{"formula": "Pb₅HgTe₆", "sg": "C2/m", "case": "neutral Pb vacancy (site 3 of 3), 36-atom cell, chemical potentials of the pure elements", "xc": "r²SCAN", "remark": "doubtful: the cell's symmetry or starting geometry may have kept it from a lower structure", "formation energy [eV]": 1.84}